Simulation summary

formula	case	theory	remark	result
Si(100)-(2×1), with one H on each dimer atom	reaction Si-H* + Ru(EtCp)2 → Si-Ru(EtCp)* + EtCpH (Ru(EtCp)2 = bis(ethylcyclopentadienyl)ruthenium) at a full inhibitor layer of butylphosphonic acid (bound by BuPO3H2 + H* → PC4H10O3* + H2; 5.1 per nm²), less one molecule per cell,, 1.18 nm² cell	r²SCAN+rVV10	not checked against measurements; a structure isn't fully relaxed; a surface atom is drawn up, over an unknown barrier; from a constrained structure, not a true saddle; its electronic state is in doubt; other bonds change too	TS energy relative to separated reactants 6.10 eV; transition-state energy relative to the adsorbed state 6.86 eV
phosphorus-doped oxide (PSG) with 1 P per 8 Si (Si32P4O74 cell)	reaction P-O + HF → P-F + H-O of one molecule with one P-O bond, at the saddle point for cleavage of one representative 1.55 Å bond between the attacked P, bound to 4 O, and the leaving O, bridging 1 P and 1 Si at 147°	r²SCAN+rVV10	the glass is a bond-switching model; other bonds change too; the highest of 3 saddles; the H passes by way of another atom; a higher saddle may lie on the way	imaginary vibrational frequency with the remaining glass atoms frozen 611 cm-1; d(P–O) between the attacked and leaving atoms 2.22 angstrom; distance from the molecule-derived F to the attacked P site 1.58 angstrom; distance between the attacking molecule's fluorine and the transferring hydrogen 3.21 angstrom; separation between the departing oxygen and the hydrogen being transferred 1.38 angstrom